* pyrochlore Lu₂Ti₂O₇ [Fd3̄m, cubic], under an applied pressure of 1.5 GPa: r2SCAN atomic volume 11.3 Å³ per atom
* AlVO₄ [F4̄3m, cubic]: PET-OMat-S (machine-learned potential) G_Hill 25.13 GPa, isotropic Young's modulus in the Voigt–Reuss–Hill (VRH) scheme 69.32 GPa, C11 116.4 GPa, C12 85.55 GPa, C44 34.82 GPa, Poisson's ratio ν_H in the Hill approximation 0.380